When B2 zirconium cobalt is calculated with rev-vdW-DF2 (remark: in its own antiferromagnetic order), the total magnetic moment per atom is 0.00 Bohr magnetons per atom.